DFT results

non-crystalline Si0.215C0.785:H (35 at.% H, 2.189 g/cc)
functional: r²SCAN+rVV10
remark: a learned potential made the glass
Young's modulus: 156.014 GPa
mean bond length: 1.704 Å
formation energy: 0.224 eV/atom
pressure: 7.706 GPa